Simulation summary

* Pb2Cd2SSe3 in P3m1, no. 156: PET-OMAD-S (machine-learned potential) (remark: without LO-TO splitting) highest-frequency Γ mode without LO–TO splitting 224 cm⁻¹
* AlSI in P21/m, no. 11: r2SCAN+D3(BJ) atomic volume 30.3 Å³/atom
* SiC2N4 in Pn-3m, no. 224: vdW-DF2 electron effective mass 0.82 mₑ
* intermetallic Gd2AgZn in P4/mmm, no. 123, +2% biaxial strain in the (001) plane, other dimensions held: DFT-HSE06 magnetic moment 3.83 μ_B/atom
* potassium aluminum hydride K2AlH5 in P4/mmm, no. 123: vdW-DF-cx electron effective mass 0.46 mₑ
* intermetallic NbIr in P4/mmm, no. 123, +2% uniaxial strain along [001], other dimensions held: DFT (LDA) electronic DOS in a window of about ±0.2 eV centered on the Fermi energy 0.884 states/eV per atom, mean carrier speed at the Fermi energy 5.953 10⁵ m/s, longitudinal stress in uniaxial tension (+) or compression (−) 9.041 GPa
* CoSeCl in C2/m, no. 12: r2SCAN+rVV10 (remark: doubtful) hole effective mass (harmonic mean over directions) 2.604 mₑ
* strontium barium lead telluride SrBa2PbTe4 in P2/m, no. 10: DFT-r2SCAN formation energy -1.68 eV atom⁻¹
* CaFeTeO6 in P312, no. 149, spins 120° spiral: B3PW91 max. atomic spin moment m_s 1.898 μB
* intermetallic CaMg5InGa in C2/c, no. 15: DFT (LDA) theoretical bandgap 0.00 eV
* Ba4SnGe3O12 in P1, no. 1, -2% biaxial strain in the (001) plane: DFT-r2SCAN (remark: doubtful) hole effective mass (harmonic mean over directions) 3.021 mₑ
* AgInSeTe in R3m, no. 160, -2.4% biaxial strain in the (0001) plane: LAK theoretical bandgap 0.00 eV
* platinum lead silicide Pt2PbSi2 in P63/mmc, no. 194: MACE-MPA-0 (machine-learned potential) compression modulus 106 GPa
* potassium thallium ruthenium fluoride KTlRuF6 in F-43m, no. 216: DFT-r2SCAN formation energy -2.29 eV atom⁻¹
* intermetallic Ag3Cu3Sn2 in R3m, no. 160, at 3 GPa: PET-OMat-S (machine-learned potential) atomic volume 16.5 Å³/atom
* Hf2Sn3Se10 in C2/m, +0.75% biaxial strain in the (001) plane: vdW-DF2 electronic DOS in a window of about ±0.4 eV centered on the Fermi energy 0.272 states/eV per atom